Computed values

Formula & Space group & Case & Method & Result \\
\hline
W3Mo4 & I4/mmm, No. 139 & - & r²SCAN & magnetic moment 0.00 μB/atom \\
In2AsP & P-4m2, No. 115 & sulfur at an interstitial site (S_i) & r²SCAN & binding energy of one added S atom -1.02 eV; volume that one added S atom takes up 23.3 Å³; change of the cell's net moment with one S atom added 0.00 μB \\
SrCa3Hf4O12 & Pm & - & HSE & theoretical band gap 6.07 eV \\
orthorhombic-I HfO2 & Pbca & - & r²SCAN & magnetic moment 0.00 μB/atom \\